| Formula | System | Method | Remark | Result |
|---|---|---|---|---|
| breaking of the Si-N bond in a cluster model of SiCN, Si(NH2)3-NHCH3, on reaction with H3PO4 in the aqueous phase | 3 further explicit waters, etchant at 1 mol/L, associative path | r²SCAN-D4/SMD//B3LYP-D4 | this method missed its lab check; probably overstates the barrier, as another protonated group would leave first; ωB97M-V's Si-N barriers are far below those from measured etch rates | largest free energy barrier at 25 °C measured from the reactants or any preceding minimum 50.0 kJ mol⁻¹; base-10 logarithm of the per-bond Eyring rate in s⁻¹ at 25 °C and an etchant concentration of 1 mol L⁻¹ 4.0 |
| cleavage of the Si–N bond of the silicon nitride cluster model SiF3-NHSiH3 by H3PO4 in aqueous solution | 3 further explicit waters, etchant at 1 mol/L, an alternative to the lowest path found, associative path | ωB97M-V/C-PCM//B3LYP-D4 | this method missed its lab check; rough, as a constrained structure stands in for a saddle; ωB97M-V's Si-N barriers are far below those from measured etch rates | largest free energy barrier at 25 °C measured from the reactants or any preceding minimum 43.5 kJ mol⁻¹ |
| Si-C bond breaking by aqueous F⁻ etchant on SiC or SiCO (both represented by the Si(OH)2F-CH2SiH3 cluster) | 3 further explicit waters, etchant at 1 mol/L, associative path | LC-ωPBE-D3(BJ)/SMD//B3LYP-D4 | this method missed its lab check | largest free energy barrier at 25 °C measured from the reactants or any preceding minimum 162.8 kJ mol⁻¹; base-10 logarithm of the per-bond Eyring rate in s⁻¹ at 25 °C and an etchant concentration of 1 mol L⁻¹ -15.7 |
| aqueous-phase HF2⁻ attack cleaving the Ge–N linkage of the Ge(OH)3-NHGe(OH)3 cluster representing an oxidized germanium nitride surface | 3 further explicit waters, etchant at 1 mol/L, an alternative to the lowest path found, associative path | ωB97M-V/SMD//B3LYP-D4 | this method missed its lab check | largest free energy barrier at 25 °C measured from the reactants or any preceding minimum 28.3 kJ mol⁻¹ |
| reaction of H3O⁺(aq) with the In2O3 model cluster InF2(H2O)-OIn(OH)2(H2O) that hydrolyzes the In–O bond | 3 further explicit waters, etchant at 1 mol/L, hydrolysis | ωB97M-V/C-PCM//B3LYP-D4 | this method missed its lab check; the metal has fewer neighbors than in many solids, so may react far more easily than its film; the metal may hold too few waters; ωB97M-V's barriers on metals are below measured ones; forms with a further bridge, which can be much lower, were left out | largest free energy barrier at 25 °C measured from the reactants or any preceding minimum 62.0 kJ mol⁻¹; base-10 logarithm of the per-bond Eyring rate in s⁻¹ at 25 °C and an etchant concentration of 1 mol L⁻¹ 1.9 |
| aqueous cleavage of the Ge-Si bond of Ge(OSiH3)2(SiH3)-SiH3 (a cluster model of SiGe under its native oxide) by water | 3 further explicit waters, in pure water, direct path with no adduct | ωB97M-V/SMD//B3LYP-D4 | this method missed its lab check; ωB97M-V's barriers for Ge and SiGe are far above those from measured etch rates | largest free energy barrier at 25 °C measured from the reactants or any preceding minimum 157.9 kJ mol⁻¹; base-10 logarithm of the per-bond Eyring rate (s⁻¹) in neat water at 25 °C -14.9 |
| acid hydrolysis of the Si–C bond in the low-k organosilicate cluster model Si(OH)F2-CH3 by aqueous H3O⁺ | 3 further explicit waters, etchant at 1 mol/L, associative path | ωB97M-V/SMD//B3LYP-D4 | this method missed its lab check; probably too high, as the hydronium must stay beside the bond | largest free energy barrier at 25 °C measured from the reactants or any preceding minimum 191.4 kJ mol⁻¹; base-10 logarithm of the per-bond Eyring rate in s⁻¹ at 25 °C and an etchant concentration of 1 mol L⁻¹ -20.7; per-bond log_10(k_TST/L mol⁻¹ s⁻¹) at 25 °C in the dilute limit -20.7 |
| the aqueous oxidation of the Si-Ge bond of Si(SiH3)2(OH)-GeH3 (a cluster model of SiGe) by peracetic acid | 3 further explicit waters, etchant at 1 mol/L, multistep oxidation | LC-ωPBE-D3(BJ)/SMD//B3LYP-D4 | this method missed its lab check; ωB97M-V's barriers for Ge and SiGe are far above those from measured etch rates | largest free energy barrier at 25 °C measured from the reactants or any preceding minimum 105.4 kJ mol⁻¹; base-10 logarithm of the per-bond Eyring rate in s⁻¹ at 25 °C and an etchant concentration of 1 mol L⁻¹ -5.7 |